{"formula": "CaMgGe", "sg": "F-43m", "xc": "PET-OMAD-S (machine-learned potential)", "compression modulus [GPa]": 46}